DFT results

When the (1 0 0) AgGa₂Pt₂ surface [P4/mbm, tetragonal] (7.4 Å thin film) is calculated with optB88-vdW, the vacuum work function is 5.12 eV. We ran PET-OMat-S+D3(BJ) (machine-learned potential) on a neutral vacancy on the rubidium sublattice (V_Rb) in CN₂Rb₂ [C2/m, monoclinic] (vs. pure elements, 35 atoms/cell) and found that its formation enthalpy is 1.58 eV. We ran HSE06 on the (010) surface of MgZnTe2 [Pna21] (8.9 Å film) and found that its ionisation energy is 6.17 eV. We ran PBEsol on the (0 0 1) La₂NiS surface [Cmcm, orthorhombic] (4.1 Å thin film) and found that its average nearest-neighbor distance ⟨dNN⟩ is 2.618 Å, its extent of the slab's atomic coordinates along the surface normal is 2.562 Å and its minimum interatomic distance is 2.382 Å. When Pd3Ag4 [Immm] is calculated with PBEsol, the atomic volume is 15.6 Å³ per atom. We ran r2SCAN+rVV10 on a zirconium-for-hafnium substitution (Zr_Hf) in C14 HfMn₂ (sublattice concentration 1/12) (remark: doubtful: the cells may be in different spin or electronic states, so their differences needn't come from the stated change) and found that its substitution energy E_sub is 0.01 eV. When RhTi₂ [I4/mmm, tetragonal] is calculated with r2SCAN+rVV10, the electronic density of states near the Fermi level (within about 0.4 eV) is 0.553 states/eV per atom. We ran r2SCAN+SOC on a neutral vacancy on the barium sublattice (V_Ba) in Ba₂Bi₂Sn [P4/mbm, tetragonal] (30-atom simulation cell) and found that its electronic density of states near the Fermi level (within about 0.4 eV) is 0.432 states/eV per atom. When a lead-for-indium substitution (Pb_In) (site 3 of 4) in Al₃As₂In₄Sb₅ [Cm, monoclinic] (sublattice concentration 1/12) is calculated with r2SCAN+rVV10, the calculated occupied-unoccupied gap is 0.000 eV. We ran MACE-MPA-0 (machine-learned potential) on O₆Ta₂Ti [P4₂/mnm, tetragonal] and found that its lowest ω_opt(Γ) (< 0 if imaginary) is 61.61 cm-1. We ran PBEsol on the (100) surface of MnCo3 [I4/mmm] (3.5 Å film) and found that its total magnetic moment per atom is 2.32 Bohr magnetons per atom. We ran r2SCAN on Au substituting for Ag in AgGa2Se4 [P-42m] (1 in 4) and found that its unit-cell edge length a is 5.321 Å, its c lattice constant is 6.270 Å, its mean distance between the dopant and its 4 nearest neighbours is 2.576 Å and its ΔV/V (per-atom volumes) is -0.441 %. We ran SevenNet-0 (machine-learned potential) on ordered CdSi₀.₅Ge₀.₅P₂ [I4̄, tetragonal] and found that its incompressibility is 63 GPa. We ran AM05 on a copper-for-iron substitution (Cu_Fe) in Co₂FeS₄ [I4₁/amd, tetragonal] (sublattice concentration 1/4) and found that its electronic density of states near the Fermi level (within about 0.4 eV) is 0.700 states/eV per atom. When a tin-for-bismuth substitution (Sn_Bi) in BiGaLaSb [P2₁, monoclinic] (sublattice concentration 1/8) is calculated with HSE06 (remark: doubtful: it includes the strain energy of another functional's geometry), the substitution energy E_sub is 0.47 eV. When a neutral vacancy on the chromium sublattice (V_Cr) in cubic Laves phase Cr₂Hf (24-atom supercell, Hf-rich conditions) is calculated with mBEEF, the formation enthalpy is 3.54 eV.